Within r²SCAN, SrMg₅Si₃ (Cmcm, orthorhombic) is found to have a cell volume per atom of 22.6 Å3/atom.
Within r2SCAN+rVV10, Ba₂MgIn₂Bi₄ (C2/m, monoclinic) is found to have a cell volume per atom of 33.4 Å3/atom.
Within r2SCAN+U, copper(II) gallate (I4₁/amd, tetragonal) is found to have a cell volume per atom of 10.2 Å3/atom.
Within r²SCAN, chromium tetraphosphide (C2/c, monoclinic) is found to have a cell volume per atom of 15.7 Å3/atom.
Within r²SCAN, Mg7Pd2In2 (Immm) is found to have a cell volume per atom of 20.1 Å3/atom.
Ba₈AuZn₂ (C2/m, monoclinic) was studied in r²SCAN, where its cell volume per atom equals 44.1 Å3/atom.
Within r2SCAN+rVV10, NaAsI₃ (C2/m, monoclinic) is found to have a cell volume per atom of 39.2 Å3/atom.
SrLaNiO₄ (I4mm, tetragonal) was studied in r2SCAN+U, where its cell volume per atom equals 13.0 Å3/atom.